r2SCAN gives the (100) surface of Mn5O8 (space group C2/m) a surface energy γ of 0.8 J m-2.